Simulation summary

Calculations on interstitial Ga (Gaᵢ) diffusion in dinickel silicide [Pnma] (b is the shortest and c the longest lattice vector) with r²SCAN (remark: not checked against measurements; a lower path may be missing) yield a migration barrier Em (∥ [010]) of 1.23 eV, a migration energy for three-dimensional diffusion of 1.50 eV, a transition-state solution energy of Ga, highest saddle, vs. elemental bulk Ga of 4.90 eV and an interstitial migration energy Em along a path that never takes a substitutional site of 0.58 eV.
Calculations on interstitial Pt (Ptᵢ) diffusion in niobium nitride [P6̄m2] with r²SCAN (remark: not checked against measurements) yield an activation energy for migration within the (001) plane of 2.48 eV, a migration energy for three-dimensional diffusion of 3.08 eV, a transition-state solution energy of Pt, highest saddle, vs. elemental bulk Pt of 13.88 eV, an E_int − E_min, with E_int for the true interstitial and E_min for the lowest-energy form, on a host site of 0.59 eV and an interstitial migration energy Em along a path that never takes a substitutional site of 2.49 eV.
Calculations on interstitial Zn (Znᵢ) diffusion in molybdenum phosphide [P6̄m2] with optB86b-vdW on r2SCAN geometries (remark: not checked against measurements) yield a migration energy for three-dimensional diffusion of 1.55 eV and a transition-state solution energy of Zn, highest saddle, vs. elemental bulk Zn of 6.09 eV.